Calculated properties

Crystal, System, Method, Remark, ¹⁷O QCC (C_Q) [MHz]
amorphous Ga-Zn oxide (Ga:Zn = 1:1), "O atom (bonded to 3 Ga; 3.65 Å from the defect) at interstitial H (charge -1; as H on metal; nearest metals Zn at 1.7 Å, Zn at 1.7 Å, Zn at 3.2 Å, Ga at 3.3 Å and Ga at 3.3 Å)", LAK on r2SCAN geometries, such values missed their lab check; a learned potential made the glass; usually not the lowest form at this charge, 5.18